monoclinic zirconium oxide in P21/c, nitrogen replacing oxygen adjacent to nitrogen replacing oxygen, C1-symmetric defect at the 3-fold O site, q = +2 by HSE06 at r2SCAN's lattice (remark: the ground state's spin is unsure) → bond length N-N (at the defect) 1.252 Å
amorphous 1:3:2 indium-gallium-zinc oxide, O atom (bonded to 1 In, 1 Ga and 1 Zn; 2.55 Å from the defect) at interstitial H (charge -1; as a hydroxyl; nearest metals Zn at 2.4 Å, Zn at 2.4 Å, Zn at 2.4 Å, Ga at 2.6 Å and In at 2.7 Å) by r²SCAN (remark: not checked against measurements; a learned potential made the glass; metals trap two of the electrons, and in HSE06 such forms are almost never as stable as charge +1; includes a lasting rearrangement of the glass; without the cell's charged background, about 0.2 eV higher per unit of positive charge; with the core hole its sign may differ) → initial-state O 1s binding-energy shift (relative to its element's mean in the defect-free film) -0.16 eV, initial-state O 1s binding-energy shift (relative to the same atom without the defect) -0.01 eV
Pt(MeCp)Me3 adsorbed on Si(111), with one CH3 on each top Si atom, coverage 0.87 per nm², intact by r2SCAN+rVV10 → net Bader charge on the adsorbate 0.00 e, vacuum level shift on adsorption -0.06 eV
Sc- and W-codoped o-HfO2 (Pca2₁), Sc at 12.5% and W at 6.25% of the cation sublattice, fully relaxed Hf26Sc4W2O64 supercell, one special quasi-random structure by DFT-LDA (remark: not checked against measurements) → lattice constant a 5.176 Å, lattice constant b 4.960 Å, lattice constant c 4.987 Å
N migration along the Σ5 (310)[001] symmetric tilt grain boundary in fcc Cu by RPBE (remark: the same calculation in r2SCAN missed its lab check) → migration barrier of the interstitial N (along [001]) 0.56 eV, migration barrier of the interstitial N (along [1-30]) 0.82 eV
complex of MoO2(C2H5)2 with Zn(C2H5)Cl formed when MoO2(C2H5)Cl and Zn(C2H5)2 exchange ligands in the gas phase, calculated as a singlet by ωB97X-V → total Hirshfeld charge on the first reactant's atoms -0.27 e
amorphous 2:1:2 indium-gallium-zinc oxide, In atom (neighbours O at 2.05, 2.08, 2.09 and 2.09 Å; nearest metal Zn at 3.15 Å; 4.49 Å from the defect) at an O vacancy with one H 3.6 Å away (charge 0; as H on metal; the missing O was bonded to 1 In, 1 Ga and 1 Zn; the metals nearest to the vacant site are In at 1.9 Å, In at 2.0 Å, In at 2.1 Å, In at 3.3 Å and In at 3.8 Å) by r²SCAN (remark: a learned potential made the glass; this form is never the stable one in HSE06) → net s spin on the atom (in its PAW sphere) 0.004 electrons, net p spin on the atom (in its PAW sphere) 0.002 electrons, net d spin on the atom (in its PAW sphere) 0.001 electrons
amorphous In-Ga oxide (In:Ga = 3:1), In atom (bonded to 5 O; 3.99 Å from the defect) at interstitial H (charge -1; as H on metal; nearest metals In at 2.0 Å, In at 2.1 Å, In at 2.1 Å, In at 2.4 Å and In at 4.0 Å) by r²SCAN (remark: such values missed their lab check, which had only other elements; a learned potential made the glass; usually not the lowest form at this charge) → quadrupole coupling C_Q of ¹¹⁵In -190 MHz, field-gradient asymmetry η 0.83
amorphous In-Ga-Zn oxide (In:Ga:Zn = 1:1:4), Zn atom (neighbours O at 1.87, 1.88 and 1.88 Å; nearest metal Zn at 2.99 Å; 2.47 Å from the defect) at an O vacancy (charge +2; the missing O was bonded to 4 Zn; nearest metals Zn at 1.9 Å, Zn at 2.0 Å, Zn at 2.2 Å, Zn at 2.5 Å and Zn at 3.4 Å) by HSE06 on r2SCAN geometries (remark: such values missed their lab check; a learned potential made the glass; includes a lasting rearrangement of the glass) → quadrupole coupling C_Q of ⁶⁷Zn 56.1 MHz, field-gradient asymmetry η 0.19
gaseous V(SiH3)Cl3, name: trichloro(silyl)vanadium by G0W0@ωB97X-D3(BJ)//ωB97X-D3(BJ) (remark: not checked against measurements) → binding energy of occupied level 19 (counted from the highest, with levels of like energy grouped) 25.3 eV
rutile germanium oxide in P42/mnm, hydrogen at an interstitial site adjacent to aluminum replacing germanium, charge 0, C1 symmetry, local vibrational mode: the 2nd highest of 4, a bend or wag of H across its bond to O by PBEsol at r2SCAN's lattice → harmonic wavenumber 1236 cm-1
4H-carborundum, scandium replacing silicon adjacent to oxygen replacing carbon, hk pair with h on the C sublattice and k on the Si sublattice, net magnetic moment 0 μB when the charge is +1 and 1 μB when it is 0 by DD-r2SCAN + one-dimensional multiphonon theory with HSE06 coupling (remark: the carrier changes its orbital on the way; from an extrapolated curve; near or past the s-wave limit, so it only shows fast capture; such values missed their lab check badly, and real capture can be far faster) → direct multiphonon capture cross-section at 300 K (electron capture at charge +1) 1.9e-13 cm²
beta-gallia in C2/m, lithium replacing gallium adjacent to hafnium replacing gallium, defect charge 0, S = 1/2, Ga positions (6 × O, d_avg = 2.00 Å) and (6 × O, d_avg = 2.00 Å), ~C1 point symmetry by DD-PBE0 on HSE06 geometries → net spin on all the Ga atoms -0.01 electrons, net spin on all the Hf atoms 0.00 electrons, net spin on all the Li atoms 0.00 electrons, net spin on all the O atoms 1.01 electrons
gas-phase oxidative addition Ir(EtCp) + GeH4 → IrH(EtCp)(GeH3) by ωB97X-D3(BJ) → Hirshfeld charge on the Ir in the first reactant 0.04 e, Ge-H distance (reacting bond in the second reactant) 1.53 Å, Ge-H Mayer bond order (reacting bond in the second reactant) 0.96, Hirshfeld charge on the Ge in the second reactant 0.24 e
rhombohedral barium titanium oxide, silver replacing titanium by r2SCAN with HSE06 band edges → zero phonon line (hole capture at charge -3) 2.17 eV, relaxation energy (hole capture at charge -3) 0.67 eV, classical barrier to nonradiative capture (hole capture at charge -3) 0.84 eV
amorphous In-Ga-Zn oxide (In:Ga:Zn = 2:1:3), O atom (of a hydroxyl; neighbours Zn at 2.06 Å (which has 4 O), In at 2.28 Å (5 O), In at 2.38 Å (5 O); H at 0.981 Å; 0.98 Å from the defect) at interstitial H (charge +1; as a hydroxyl; nearest metals Zn at 2.4 Å, In at 2.7 Å, In at 2.7 Å, Zn at 2.9 Å and Zn at 3.0 Å) by r²SCAN (remark: not checked against measurements; a learned potential made the glass; without the cell's charged background, about 0.2 eV higher per unit of positive charge; with the core hole its sign may differ) → initial-state O 1s binding-energy shift (relative to its element's mean in the defect-free film) 0.95 eV, initial-state O 1s binding-energy shift (relative to the same atom without the defect) 1.10 eV